Calculated properties

Ni(tmeda)Cl2 adsorbed on Ni/Si-terminated NiSi(111) (tmeda: tetramethylethylenediamine) was studied in detailed balance with unit sticking on RPBE//rev-vdW-DF2 (remark: the same calculation in rev-vdW-DF2 missed its lab check on binding energies; may be bound too weakly, as this method favours another spin), where its log10 of the desorption rate constant in s⁻¹ (200 °C) equals 12.4, its log10 of the desorption rate constant in s⁻¹ (300 °C) equals 13.2 and its log10 of the desorption rate constant in s⁻¹ (400 °C) equals 13.7.